r2SCAN run on MoHfBa2O6 (Fm-3m) finished: cell parameter a = 8.244 Å
r2SCAN run on half-Heusler CoVGe, Ge-site P (P_Ge), site fraction 1/8 finished: cell parameter a = 5.452 Å, mean distance between the dopant and its 4 nearest neighbours = 2.270 Å, relative change in mean atomic volume = -0.896 %